| Crystal | Symmetry | Case | Functional | Density of states N(E) averaged over approximately EF ± 0.2 eV [states/eV per atom] |
|---|---|---|---|---|
| PtTa₈(100) surface | I4/mmm | film 4.8 angstroms in thickness | DFT-r2SCAN | 1.021 |
| AuPtNb(010) surface | Cmcm | film 14.9 angstroms in thickness | DFT-PBEsol | 0.661 |